Relaxed structures from a DFT study of these cases:
- a 2-atom Al cluster on α-cristobalite SiO2(101) with 2.4 OSiMe3 and 2.4 OH per nm²
- a single Al adatom on α-cristobalite SiO2(101) with 2.4 OSiMe3 and 2.4 OH per nm²
- a 3-atom Al cluster on α-cristobalite SiO2(101) with 2.4 OSiMe3 and 2.4 OH per nm²
- a 4-atom Al cluster on α-cristobalite SiO2(101) with 2.4 OSiMe3 and 2.4 OH per nm²
- a 5-atom Al cluster on α-cristobalite SiO2(101) with 2.4 OSiMe3 and 2.4 OH per nm²
- a 6-atom Al cluster on α-cristobalite SiO2(101) with 2.4 OSiMe3 and 2.4 OH per nm²

They can include metastable forms and reference structures, such as a clean host or a free molecule. Learned potentials proposed many of the starting structures, and made any amorphous part.

A slab (Al4C12H48O64Si36, net moment 2 μB), relaxed in r2SCAN+rVV10 with the first 40 atoms held:
164
Lattice="12.8567 0 0 -2.0524 12.6918 0 0 0 30.6" pbc="T T F"
H 7.08 2.814 2
H 3.353 5.987 2
H -0.375 9.16 2
H 8.755 12.333 2
H 1.73 0.184 2.474
H 10.859 3.357 2.474
H 7.132 6.53 2.474
H 3.405 9.703 2.474
O 5.86 1.102 3.332
O 2.133 4.275 3.332
O 11.262 7.448 3.332
O 7.535 10.621 3.332
Si 6.589 2.542 3.355
Si 2.862 5.715 3.355
Si -0.866 8.888 3.355
Si 8.264 12.061 3.355
Si 2.254 0.294 3.843
O 9.266 0.518 3.774
Si 11.383 3.467 3.843
O 5.539 3.691 3.774
Si 7.656 6.64 3.843
O 1.812 6.864 3.774
Si 3.929 9.813 3.843
O 10.942 10.037 3.774
O 0 2.816 3.898
O 9.129 5.989 3.898
O 5.402 9.162 3.898
O 1.675 12.335 3.898
Si 5.232 0.017 4.345
O 2.383 1.84 4.29
Si 1.505 3.19 4.345
O 11.512 5.013 4.29
Si 10.634 6.363 4.345
O 7.785 8.186 4.29
Si 6.907 9.536 4.345
O 4.058 11.358 4.29
O 7.806 2.577 4.414
O 4.078 5.75 4.414
O 0.351 8.923 4.414
O 9.48 12.096 4.414
Si 9.103 1.722 4.836
Si 5.376 4.891 4.848
Si 1.649 8.069 4.84
O 10.41 2.671 4.867
O 6.681 5.845 4.867
O 2.957 9.016 4.866
Si 10.778 11.235 4.854
O -0.774 12.191 4.866
O 5.28 0.638 5.835
O 1.521 3.805 5.849
O 10.673 7 5.829
O 6.942 10.154 5.844
O 8.879 1.12 6.311
O 5.182 4.296 6.337
O 1.433 7.487 6.325
O 10.587 10.64 6.345
O 9.604 5.079 7.235
O 2.12 11.422 7.245
Si 4.841 0.201 7.324
O 0.482 1.899 7.305
Si 10.245 6.562 7.322
O 5.881 8.236 7.265
Si 6.512 9.722 7.339
Si 1.119 3.382 7.358
O 11.095 0.571 7.647
O 7.374 3.765 7.74
O 3.638 6.942 7.672
Si 9.6 1.162 7.75
Si 5.864 4.329 7.803
Si 2.143 7.534 7.772
O -0.106 10.1 7.785
Si -1.615 10.674 7.826
O 3.737 1.236 7.882
O 9.138 7.584 7.898
O 5.401 10.739 7.925
O 0.021 4.396 7.98
O 6.114 0.248 8.312
Si 12.548 0.885 8.29
O 9.697 2.675 8.32
O 2.411 3.445 8.323
Si 8.874 4.064 8.266
O 11.534 6.616 8.289
Si 5.109 7.234 8.275
O 7.774 9.776 8.341
Si 1.392 10.43 8.303
O 5.921 5.842 8.385
O 2.216 9.039 8.368
O -1.544 12.189 8.398
O 8.727 0.253 8.745
O 4.994 3.403 8.794
O 1.283 6.609 8.765
O 10.351 9.76 8.813
Si 5.317 12.071 8.845
Si 3.635 2.527 8.85
Si -0.083 5.752 8.86
Si 9.002 8.87 8.876
O 12.437 1.481 9.795
O 8.912 4.654 9.776
O 5.051 7.833 9.782
O 1.423 11.059 9.799
H 12.05 2.353 9.911
H 4.675 8.709 9.914
H 1.065 11.943 9.93
H 8.405 5.449 9.967
O 3.377 2.007 10.348
O -0.305 5.418 10.419
O 8.732 8.362 10.369
O 5.135 11.675 10.39
H 0.07 8.524 10.5
H 7.602 2.133 10.698
H 11.217 8.232 10.828
H 5.911 1.691 10.954
C -0.638 8.153 11.247
H 3.903 4.934 11.286
H 6.387 9.88 11.339
H 9.834 0.374 11.358
C 6.909 1.65 11.394
H 0.919 3.624 11.403
H 6.852 6.059 11.368
H 2.267 6.777 11.57
Si -0.17 6.425 11.746
H 5.242 3.923 11.834
Si 5.391 12.598 11.764
Si 3.152 2.631 11.877
Si 8.086 8.141 11.877
H 0.796 1.978 12.023
C 4.193 4.171 12.012
H 8.449 5.641 12.036
C 1.335 2.922 12.126
C 7.622 6.35 12.091
H -0.576 8.831 12.102
C 6.542 9.145 12.128
H 5.664 8.498 12.157
C 7.206 12.645 12.188
H 6.906 2.244 12.313
C 1.581 6.488 12.369
H 7.629 11.671 12.433
H 10.534 5.633 12.659
H 1.923 5.543 12.787
H 3.331 11.693 12.761
H 3.275 0.369 12.868
H 4.12 4.618 13.007
C 11.563 5.662 13.024
H 9.654 9.708 12.963
H 9.404 0.608 13.054
C 3.688 1.351 13.113
H 1.148 3.311 13.13
H 7.167 6.234 13.081
H 10.245 8.056 13.134
C 9.348 8.673 13.138
H 6.601 9.68 13.077
C 4.366 11.795 13.091
H 4.77 1.261 13.183
H 11.882 4.633 13.211
H 1.653 7.247 13.153
H 4.739 10.798 13.325
H 11.581 6.203 13.972
H 4.374 12.386 14.011
H 3.311 1.626 14.103
H 8.907 8.621 14.137
Al 9.081 3.744 14.919
Al 6.625 3.962 15.537
Al 8.205 1.735 16.208
Al 5.695 1.854 16.628

A slab (Al4C12H48O64Si36), relaxed in r2SCAN+rVV10 with the first 40 atoms held:
164
Lattice="12.8567 0 0 -2.0524 12.6918 0 0 0 30.6" pbc="T T F"
H 7.08 2.814 2
H 3.353 5.987 2
H -0.375 9.16 2
H 8.755 12.333 2
H 1.73 0.184 2.474
H 10.859 3.357 2.474
H 7.132 6.53 2.474
H 3.405 9.703 2.474
O 5.86 1.102 3.332
O 2.133 4.275 3.332
O 11.262 7.448 3.332
O 7.535 10.621 3.332
Si 6.589 2.542 3.355
Si 2.862 5.715 3.355
Si -0.866 8.888 3.355
Si 8.264 12.061 3.355
Si 2.254 0.294 3.843
O 9.266 0.518 3.774
Si 11.383 3.467 3.843
O 5.539 3.691 3.774
Si 7.656 6.64 3.843
O 1.812 6.864 3.774
Si 3.929 9.813 3.843
O 10.942 10.037 3.774
O 0 2.816 3.898
O 9.129 5.989 3.898
O 5.402 9.162 3.898
O 1.675 12.335 3.898
Si 5.232 0.017 4.345
O 2.383 1.84 4.29
Si 1.505 3.19 4.345
O 11.512 5.013 4.29
Si 10.634 6.363 4.345
O 7.785 8.186 4.29
Si 6.907 9.536 4.345
O 4.058 11.358 4.29
O 7.806 2.577 4.414
O 4.078 5.75 4.414
O 0.351 8.923 4.414
O 9.48 12.096 4.414
Si 9.106 1.725 4.833
Si 5.375 4.892 4.847
Si 1.648 8.064 4.845
Si 10.775 11.237 4.849
O 10.413 2.672 4.864
O 6.682 5.844 4.866
O 2.952 9.02 4.87
O -0.769 12.182 4.868
O 5.261 0.625 5.844
O 1.587 3.808 5.836
O 10.693 6.995 5.835
O 6.896 10.141 5.855
O 8.897 1.133 6.31
O 5.167 4.295 6.329
O 1.432 7.481 6.336
O 10.555 10.648 6.338
O 0.595 1.819 7.217
O 9.606 5.046 7.17
Si 4.888 0.183 7.347
Si 1.182 3.321 7.321
Si 10.266 6.515 7.32
O 5.876 8.217 7.303
O 2.197 11.375 7.293
Si 6.514 9.701 7.37
O 11.152 0.625 7.611
Si 9.643 1.177 7.738
O 7.374 3.757 7.692
O 3.624 6.93 7.716
O -0.115 10.114 7.7
Si 5.866 4.318 7.787
Si 2.11 7.458 7.8
Si -1.639 10.665 7.81
O 0.031 4.299 7.886
O 9.174 7.534 7.927
O 3.759 1.157 7.96
O 5.431 10.704 8.038
Si 8.866 4.069 8.231
Si 1.375 10.362 8.222
O 6.184 0.24 8.289
Si 12.611 0.895 8.252
O 9.69 2.682 8.335
O 2.443 3.392 8.323
O 11.544 6.497 8.303
Si 5.099 7.218 8.317
O 7.828 9.748 8.301
O 5.921 5.824 8.381
O 2.138 8.971 8.424
O -1.539 12.164 8.414
O 8.811 0.211 8.703
O 5.024 3.36 8.766
Si -0.084 5.597 8.847
O 1.263 6.498 8.767
O 10.389 9.714 8.805
Si 3.668 2.491 8.886
Si 9.025 8.836 8.884
Si 5.379 12.085 8.889
O 12.554 1.554 9.726
O 8.881 4.729 9.712
H 12.234 2.455 9.839
O 5.068 7.811 9.818
O 1.283 11.064 9.761
H 0.786 11.9 9.794
H 8.303 5.478 9.891
H 4.36 8.389 10.142
H 7.58 2.289 10.19
O -0.288 5.072 10.349
O 3.437 2.021 10.399
O 8.737 8.364 10.379
O 5.207 11.891 10.472
H -0.208 7.966 10.639
H 10.901 7.72 10.752
H 3.07 5.088 10.867
H 6.044 1.942 10.978
C 7.124 1.964 11.127
H 6.572 6.319 11.088
H 8.069 12.269 11.085
H 10.013 1.32 11.254
H 4.725 4.601 11.266
C -1.018 7.615 11.29
H 6.103 9.688 11.293
Si 7.786 0.297 11.639
C 3.686 4.572 11.609
Al 1.542 10.438 11.591
C 9.66 0.373 11.672
H 0.729 3.179 11.654
Si -0.64 5.869 11.786
H 7.354 2.728 11.875
Si 3.17 2.798 11.864
H 10 4.777 11.872
C 7.226 6.502 11.943
Si 8.018 8.187 11.869
H 7.961 5.699 12.026
H 1.103 1.505 12.056
H -1.026 8.287 12.147
C 6.794 9.547 12.123
C 1.373 2.544 12.263
H 7.318 10.489 12.294
H 3.633 5.141 12.539
H 1.67 6.415 12.451
C 10.847 4.874 12.553
H 10.043 0.3 12.693
Al 3.181 8.925 12.72
H 11.221 3.867 12.76
H 6.592 6.445 12.834
C 0.82 5.923 12.928
H 6.205 9.335 13.021
H 5.261 2.251 13.11
H 9.863 9.264 13.132
H 4.084 0.934 13.211
C 4.2 2.021 13.198
C 9.275 8.348 13.23
Al -0.165 11.397 13.222
H 1.161 2.74 13.316
H 1.139 4.951 13.298
H 9.964 7.508 13.294
H 3.982 12.317 13.257
C 5.061 12.473 13.285
H 10.498 5.292 13.5
H 5.518 11.548 13.639
H 0.546 6.543 13.788
H 7.324 0.561 14.024
H 3.857 2.393 14.168
H 8.735 8.406 14.18
Al 1.555 9.993 14.296

A slab (Al4C12H48O64Si36), relaxed in r2SCAN+rVV10 with the first 40 atoms held:
164
Lattice="12.8567 0 0 -2.0524 12.6918 0 0 0 30.6" pbc="T T F"
H 7.08 2.814 2
H 3.353 5.987 2
H -0.375 9.16 2
H 8.755 12.333 2
H 1.73 0.184 2.474
H 10.859 3.357 2.474
H 7.132 6.53 2.474
H 3.405 9.703 2.474
O 5.86 1.102 3.332
O 2.133 4.275 3.332
O 11.262 7.448 3.332
O 7.535 10.621 3.332
Si 6.589 2.542 3.355
Si 2.862 5.715 3.355
Si -0.866 8.888 3.355
Si 8.264 12.061 3.355
Si 2.254 0.294 3.843
O 9.266 0.518 3.774
Si 11.383 3.467 3.843
O 5.539 3.691 3.774
Si 7.656 6.64 3.843
O 1.812 6.864 3.774
Si 3.929 9.813 3.843
O 10.942 10.037 3.774
O 0 2.816 3.898
O 9.129 5.989 3.898
O 5.402 9.162 3.898
O 1.675 12.335 3.898
Si 5.232 0.017 4.345
O 2.383 1.84 4.29
Si 1.505 3.19 4.345
O 11.512 5.013 4.29
Si 10.634 6.363 4.345
O 7.785 8.186 4.29
Si 6.907 9.536 4.345
O 4.058 11.358 4.29
O 7.806 2.577 4.414
O 4.078 5.75 4.414
O 0.351 8.923 4.414
O 9.48 12.096 4.414
Si 9.105 1.724 4.832
Si 5.376 4.892 4.847
Si 1.648 8.065 4.847
O 10.412 2.671 4.865
O 6.681 5.845 4.866
O 2.953 9.02 4.87
Si 10.775 11.236 4.85
O -0.769 12.182 4.868
O 5.266 0.627 5.843
O 1.588 3.805 5.837
O 10.692 7.005 5.831
O 6.889 10.141 5.854
O 8.893 1.123 6.305
O 5.175 4.293 6.331
O 1.438 7.49 6.342
O 10.551 10.646 6.338
O 0.602 1.819 7.232
O 9.614 5.051 7.152
Si 4.899 0.181 7.346
Si 1.19 3.322 7.325
Si 10.27 6.522 7.316
O 5.882 8.225 7.331
O 2.215 11.37 7.288
Si 6.521 9.71 7.373
O 11.157 0.613 7.591
Si 9.652 1.173 7.725
O 7.388 3.763 7.699
O 3.628 6.946 7.728
O -0.109 10.117 7.681
Si 5.876 4.314 7.787
Si 2.111 7.47 7.81
Si -1.636 10.661 7.807
O 0.043 4.301 7.891
O 9.177 7.532 7.937
O 3.762 1.146 7.961
O 5.444 10.715 8.048
Si 8.888 4.069 8.217
Si 1.375 10.371 8.219
O 6.193 0.248 8.292
Si 12.608 0.887 8.251
O 9.715 2.684 8.305
O 2.46 3.393 8.317
O 11.553 6.501 8.292
Si 5.104 7.217 8.334
O 7.847 9.765 8.285
O 5.918 5.819 8.388
O 2.132 8.98 8.443
O -1.536 12.16 8.412
O 8.822 0.226 8.712
O 5.042 3.343 8.762
Si -0.08 5.601 8.846
O 1.267 6.504 8.773
O 10.403 9.706 8.806
Si 3.679 2.486 8.882
Si 9.029 8.842 8.884
Si 5.391 12.099 8.896
O 12.521 1.536 9.729
O 8.939 4.72 9.7
O 1.257 11.11 9.738
H 0.787 11.963 9.724
H 12.206 2.439 9.842
O 5.073 7.774 9.85
H 8.334 5.434 9.922
H 4.438 8.439 10.148
O -0.292 5.077 10.347
O 3.446 2.021 10.396
H 7.927 2.323 10.403
O 8.71 8.392 10.379
O 5.213 11.892 10.476
H -0.305 7.981 10.619
H 3.129 5.098 10.818
H 10.822 7.65 10.755
H 6.261 2.021 10.906
H 10.157 0.566 10.992
H 6.676 6.167 11.039
C 7.305 1.96 11.223
H 4.772 4.596 11.242
H 6.306 9.871 11.172
C -1.087 7.598 11.284
H 0.756 3.249 11.614
C 3.73 4.584 11.574
Al 1.353 10.526 11.598
Si 7.795 0.225 11.704
Si 3.185 2.822 11.849
Si -0.631 5.874 11.786
Si 7.971 8.133 11.846
C 9.653 0.158 11.869
H 10.076 4.671 11.909
C 7.319 6.388 11.894
H 1.094 1.573 12.036
H 8.107 5.637 11.975
H 7.979 11.839 12.031
H 7.447 2.654 12.057
H -1.119 8.28 12.132
C 6.589 9.348 12.083
C 1.381 2.609 12.237
H 1.695 6.455 12.339
H 5.697 8.827 12.447
H 3.673 5.169 12.494
C 10.902 4.852 12.598
H 9.956 0.762 12.73
H 6.689 6.28 12.782
H 6.858 10.092 12.832
H 11.321 3.881 12.876
C 0.866 5.986 12.875
Al 2.929 9.062 12.869
H 5.27 2.159 13.035
H 9.713 9.335 13.143
Al -0.473 11.5 13.074
C 4.198 2.045 13.192
C 9.183 8.382 13.233
H 3.839 12.352 13.179
H 3.975 0.98 13.294
H 1.163 2.818 13.286
H 1.205 5.032 13.273
H 9.927 7.592 13.314
C 4.924 12.393 13.281
H 10.511 5.313 13.508
H 5.253 11.405 13.606
H 0.625 6.643 13.716
H 7.213 0.411 14.079
H 3.948 2.522 14.144
H 8.622 8.409 14.172
Al 1.192 10.159 14.307

A slab (Al4C12H48O64Si36), relaxed in r2SCAN+rVV10 with the first 40 atoms held:
164
Lattice="12.8567 0 0 -2.0524 12.6918 0 0 0 30.6" pbc="T T F"
H 7.08 2.814 2
H 3.353 5.987 2
H -0.375 9.16 2
H 8.755 12.333 2
H 1.73 0.184 2.474
H 10.859 3.357 2.474
H 7.132 6.53 2.474
H 3.405 9.703 2.474
O 5.86 1.102 3.332
O 2.133 4.275 3.332
O 11.262 7.448 3.332
O 7.535 10.621 3.332
Si 6.589 2.542 3.355
Si 2.862 5.715 3.355
Si -0.866 8.888 3.355
Si 8.264 12.061 3.355
Si 2.254 0.294 3.843
O 9.266 0.518 3.774
Si 11.383 3.467 3.843
O 5.539 3.691 3.774
Si 7.656 6.64 3.843
O 1.812 6.864 3.774
Si 3.929 9.813 3.843
O 10.942 10.037 3.774
O 0 2.816 3.898
O 9.129 5.989 3.898
O 5.402 9.162 3.898
O 1.675 12.335 3.898
Si 5.232 0.017 4.345
O 2.383 1.84 4.29
Si 1.505 3.19 4.345
O 11.512 5.013 4.29
Si 10.634 6.363 4.345
O 7.785 8.186 4.29
Si 6.907 9.536 4.345
O 4.058 11.358 4.29
O 7.806 2.577 4.414
O 4.078 5.75 4.414
O 0.351 8.923 4.414
O 9.48 12.096 4.414
Si 9.104 1.726 4.83
Si 5.376 4.892 4.847
Si 1.647 8.067 4.84
O 10.413 2.67 4.865
O 6.681 5.844 4.867
O 2.958 9.011 4.865
Si 10.778 11.234 4.855
O -0.773 12.188 4.864
O 5.295 0.649 5.831
O 10.685 7.001 5.828
O 1.579 3.799 5.851
O 6.887 10.11 5.868
O 8.863 1.137 6.303
O 5.173 4.291 6.332
O 1.411 7.477 6.32
O 10.586 10.643 6.346
O 2.171 11.33 7.11
O 0.467 1.864 7.188
O 9.57 5.087 7.193
Si 4.852 0.117 7.285
Si 1.124 3.33 7.329
Si 10.249 6.553 7.315
O 5.897 8.196 7.39
Si 6.507 9.694 7.39
O 11.072 0.594 7.639
Si 9.582 1.19 7.74
O 3.613 6.947 7.668
O 7.355 3.777 7.763
Si 5.831 4.294 7.807
Si 2.109 7.512 7.772
O -0.107 10.154 7.798
Si -1.626 10.695 7.832
O 3.684 1.085 7.867
O 0.035 4.351 7.932
O 9.163 7.585 7.906
O 5.413 10.709 8.025
Si 12.534 0.914 8.243
Si 1.413 10.444 8.244
O 6.084 0.187 8.317
O 9.679 2.7 8.318
Si 8.863 4.094 8.259
O 11.532 6.548 8.29
O 7.812 9.787 8.331
O 2.376 3.3 8.369
Si 5.053 7.205 8.357
O 2.159 9.015 8.372
O -1.577 12.214 8.388
O 5.821 5.777 8.451
O 8.709 0.272 8.715
O 4.98 3.256 8.72
Si 3.63 2.389 8.803
O 1.271 6.56 8.761
O 10.372 9.756 8.818
Si -0.083 5.681 8.851
Si 9.02 8.87 8.888
Si 5.321 12.077 8.887
O 1.551 11.246 9.645
O 12.491 1.608 9.708
H 12.071 2.469 9.799
O 8.939 4.715 9.754
H 8.483 5.54 9.943
O 4.944 7.755 9.87
H 4.334 8.467 10.133
H 7.772 2.303 10.334
O 3.423 1.8 10.358
H 3.414 4.991 10.398
O -0.286 5.249 10.383
O 8.737 8.351 10.371
H -0.202 8.269 10.488
O 5.186 11.86 10.474
H 10.957 7.914 10.811
H 6.145 1.934 10.901
Al 1.003 12.524 10.871
H 4.995 4.442 10.989
H 8.02 12.157 11.037
H 6.635 6.237 11.067
C 7.198 1.933 11.185
C 3.935 4.519 11.234
C -0.901 7.885 11.239
H 6.124 9.647 11.184
Al 2.541 10.435 11.31
H 10.059 1.179 11.416
H 0.864 3.492 11.395
H 2.613 12.271 11.48
Si 7.783 0.225 11.667
C 9.655 0.209 11.719
Si 3.233 2.881 11.749
Si -0.363 6.194 11.769
H 2.031 6.801 11.834
Al -1.339 11.704 11.847
C 7.284 6.441 11.922
Si 8.008 8.159 11.855
H 7.338 2.651 11.998
H 8.045 5.661 11.996
C 1.427 2.92 12.132
H 3.849 5.197 12.087
H -0.876 8.59 12.073
C 6.701 9.447 12.085
H 1.023 1.905 12.169
H 10.333 5.204 12.439
H 7.161 10.38 12.411
C 1.308 6.414 12.557
H 7.989 12.681 12.718
H 6.658 6.358 12.815
C 11.327 5.274 12.887
H 5.997 9.132 12.86
H 5.23 1.983 12.957
H 11.692 4.255 13.034
H 1.717 5.515 13.014
H 1.275 3.372 13.115
H 9.777 9.329 13.126
C 4.194 2.221 13.189
H 10.007 7.58 13.235
C 9.258 8.37 13.211
Al 0.68 11.2 13.218
H 1.211 7.173 13.34
H 3.934 12.434 13.334
C 5.024 12.399 13.307
H 3.723 1.341 13.631
H 5.336 11.39 13.578
H 4.197 3.011 13.948
H 11.234 5.739 13.87
H 7.45 0.386 14.08
H 8.733 8.362 14.171

A slab (Al4C12H48O64Si36, net moment 2 μB), relaxed in PBEsol with the first 40 atoms held:
164
Lattice="12.8567 0 0 -2.0524 12.6918 0 0 0 30.6" pbc="T T F"
H 7.08 2.814 2
H 3.353 5.987 2
H -0.375 9.16 2
H 8.755 12.333 2
H 1.73 0.184 2.474
H 10.859 3.357 2.474
H 7.132 6.53 2.474
H 3.405 9.703 2.474
O 5.86 1.102 3.332
O 2.133 4.275 3.332
O 11.262 7.448 3.332
O 7.535 10.621 3.332
Si 6.589 2.542 3.355
Si 2.862 5.715 3.355
Si -0.866 8.888 3.355
Si 8.264 12.061 3.355
Si 2.254 0.294 3.843
O 9.266 0.518 3.774
Si 11.383 3.467 3.843
O 5.539 3.691 3.774
Si 7.656 6.64 3.843
O 1.812 6.864 3.774
Si 3.929 9.813 3.843
O 10.942 10.037 3.774
O 0 2.816 3.898
O 9.129 5.989 3.898
O 5.402 9.162 3.898
O 1.675 12.335 3.898
Si 5.232 0.017 4.345
O 2.383 1.84 4.29
Si 1.505 3.19 4.345
O 11.512 5.013 4.29
Si 10.634 6.363 4.345
O 7.785 8.186 4.29
Si 6.907 9.536 4.345
O 4.058 11.358 4.29
O 7.806 2.577 4.414
O 4.078 5.75 4.414
O 0.351 8.923 4.414
O 9.48 12.096 4.414
Si 9.105 1.72 4.849
Si 1.65 8.069 4.849
O 10.417 2.671 4.883
Si 5.379 4.89 4.861
O 6.688 5.845 4.882
O 2.964 9.016 4.882
Si 10.78 11.234 4.866
O -0.768 12.192 4.881
O 5.293 0.632 5.85
O 10.681 6.987 5.845
O 1.514 3.795 5.865
O 6.953 10.148 5.855
O 8.866 1.125 6.333
O 1.41 7.494 6.342
O 5.176 4.301 6.36
O 10.584 10.644 6.365
Si 4.87 0.18 7.348
O 0.501 1.875 7.339
O 9.64 5.046 7.267
Si 10.274 6.538 7.348
O 5.92 8.203 7.277
O 2.149 11.396 7.254
Si 1.136 3.365 7.387
Si 6.541 9.698 7.359
O 11.098 0.568 7.646
O 3.645 6.943 7.633
O 7.38 3.776 7.749
Si 9.596 1.153 7.778
Si 5.862 4.331 7.833
Si 2.147 7.532 7.783
O -0.093 10.103 7.791
O 3.758 1.205 7.93
O 9.152 7.546 7.941
Si -1.608 10.671 7.85
O 0.034 4.366 8.046
O 5.415 10.7 7.962
Si 12.539 0.878 8.328
O 2.442 3.433 8.345
Si 8.876 4.06 8.311
O 11.565 6.606 8.322
Si 5.099 7.236 8.292
Si 1.403 10.43 8.331
O 6.141 0.22 8.352
O 9.686 2.657 8.387
O 5.901 5.836 8.449
O 2.223 9.029 8.415
O 7.808 9.759 8.365
O -1.552 12.178 8.458
O 8.752 0.22 8.788
O 5.021 3.381 8.838
O 1.32 6.587 8.796
O 10.386 9.73 8.847
Si 3.655 2.507 8.897
Si -0.056 5.738 8.916
Si 9.029 8.843 8.916
Si 5.341 12.032 8.895
O 12.397 1.476 9.837
O 8.897 4.648 9.827
O 4.98 7.864 9.789
O 1.43 11.067 9.83
H 11.996 2.358 9.918
H 4.625 8.766 9.864
H 1.118 11.983 9.931
H 8.47 5.507 9.989
O 3.39 1.988 10.4
O 8.767 8.34 10.418
O 5.164 11.607 10.442
O -0.272 5.436 10.492
H 0.246 8.575 10.586
H 7.64 2.077 10.93
H 11.379 8.29 10.93
H 5.932 1.611 11.133
C -0.462 8.193 11.34
H 2.441 6.677 11.446
H 9.891 0.181 11.49
H 0.971 3.658 11.515
C 6.933 1.544 11.585
H 6.421 9.831 11.624
H 4.078 4.745 11.717
H 7.204 5.906 11.788
Si -0.004 6.453 11.809
Si 5.415 12.475 11.864
H 0.697 1.963 11.972
Si 3.111 2.452 11.984
H 5.771 8.216 11.977
Si 8.239 8.161 11.988
H 8.952 5.732 12.114
C 1.307 2.854 12.187
H -0.381 8.861 12.213
C 6.566 8.93 12.238
H 5.286 3.575 12.307
C 8.059 6.335 12.339
C 1.79 6.445 12.305
C 7.224 12.489 12.32
C 4.232 3.886 12.388
H 6.922 2.072 12.555
H 7.611 11.501 12.612
H 3.015 0.076 12.705
H 2.108 5.484 12.732
H 3.353 11.484 12.832
H 9.677 9.998 12.851
H 10.742 5.819 12.985
H 4.587 0.805 13.134
C 3.505 0.993 13.069
H 1.956 7.225 13.066
C 9.476 8.953 13.138
H 9.412 0.479 13.18
H 1.111 3.165 13.226
C 11.82 5.759 13.205
H 10.436 8.417 13.158
C 4.395 11.611 13.161
H 6.455 9.212 13.298
H 4.062 4.233 13.421
H 12.082 4.701 13.369
H 7.831 6.204 13.414
H 4.804 10.613 13.378
H 3.134 1.182 14.09
H -0.846 6.309 14.141
H 4.396 12.192 14.101
H 9.068 8.957 14.162
Al 9.263 3.812 15.016
Al 6.776 3.86 15.581
Al 8.473 1.68 16.172
Al 5.95 1.644 16.539
